Computed values

clean rutile SnO₂(110), ordered monolayer of the thiol C7H8S (R-SH → RS* + H*, R = benzyl, H* on a surface anion), 3.11 molecules per square nanometre, with 2 in the computational cell | rev-vdW-DF2 (remark: sensitive to the slab's thickness) | mean number of bonds to the surface: 1 per molecule | mean bond length from the molecule's S to the surface's Sn: 2.50 Å